Simulation summary

formula	space group	system	functional	remark	result
Ba2MgC6O6N6	R-3	interstitial H, in the growth that favours it most	r²SCAN with HSE06 band edges	-	formation energy with Fermi level at valence band top (charge +1) -1.73 eV; formation energy with Fermi level at valence band top (charge 0) 2.64 eV; formation energy with Fermi level at valence band top (charge -1) 5.85 eV
Cd4TeSe3	Pmm2, orthorhombic	selenium on the cadmium site (Se(Cd)), Wyckoff position 1a at (0, 0, 0), chemical potentials most favourable to the defect	r²SCAN+rVV10 with HSE06 band edges	-	formation energy with Fermi level in mid gap 1.97 eV
Na5Pr4Si4O16F	I-4, tetragonal	fluorine on the oxygen site (F(O)), Wyckoff site 8g, x = 0.2, y = 0.77, z = 0.05, growth conditions minimizing the defect's E_form	r²SCAN with HSE06 band edges	-	formation energy with Fermi level at valence band top (charge +1) -3.16 eV; formation energy with Fermi level at valence band top (charge 0) 2.02 eV; formation energy with Fermi level at valence band top (charge -1) 6.87 eV
Y3GaO6	Cmc21	neutral O vacancy, site 4a at 0 0.46 0.72, O-rich	r2SCAN	-	unrelaxed formation energy 5.73 eV; change of net moment 0.0 μB
Hf2N2S	Immm, orthorhombic	(001) facet, outermost layer half a plane of S, subsurface Hf, from the bulk band edges	HSE06	-	ionization potential 6.99 eV
CsSm(CO3)2	C2/c	interstitial Sm, in the growth that favours it most	r²SCAN with HSE06 band edges	further charges may be stable	formation energy with Fermi level at valence band top (charge +3) -4.11 eV; formation energy with Fermi level at valence band top (charge +2) -0.62 eV; formation energy with Fermi level at valence band top (charge +1) 2.83 eV
HgZn2S3	Fdd2, orthorhombic	lithium on the zinc site (Li(Zn)), 8a position with (x, y, z) = (0, 0, 0.5)	HSE06	further charges may be stable	transition level above valence band (+1/-1) 0.15 eV; transition level below conduction band (+1/-1) 1.96 eV
6-MnP4	-	(001) facet, outermost layer P, subsurface P and Mn, from the bulk band edges	r2SCAN	-	electron affinity 4.83 eV
AgPO3	P21/c, monoclinic	strontium on the silver site (Sr(Ag)), optimal growth conditions for forming the defect	r²SCAN with HSE06 band edges	-	formation energy with Fermi level in mid gap 1.78 eV
Ge2P2S6	Pc, monoclinic	-	HSE06	-	theoretical layer band gap 3.33 eV
Ti4O3N	Pm-3m	(210) surface, ending in Ti2O2 over Ti2ON	r2SCAN	-	work function 3.15 eV
4H-SiC	P63mc, hexagonal	arsenic on the silicon site (As(Si)), Wyckoff position 2a at (0, 0, 0), chemical potentials most favourable to the defect	r²SCAN with HSE06 band edges	further charges may be stable	formation energy with Fermi level in mid gap 1.70 eV